{"compound": "(101̄0) rhombohedral Pb₄S₂SeTe surface", "space_group": "No. 166", "system": "thickness t = 5.0 Å", "method": "SOGGA", "electron affinity [eV]": 3.91}
{"compound": "(112̄0) rhombohedral MgSc₂MnO₆ surface", "space_group": "No. 148", "system": "thickness t = 7.9 Å", "method": "HSEsol", "electron affinity [eV]": 4.14}
{"compound": "(101̄0) wurtzite boron phosphide surface", "system": "thickness t = 16.5 Å", "method": "HSE06@PBE", "electron affinity [eV]": 4.09}
{"compound": "monoclinic SbGaSe₂Te", "space_group": "No. 6", "system": "2D form, layer count 2", "method": "HSE06+D3", "remark": "doubtful", "electron affinity [eV]": 5.37}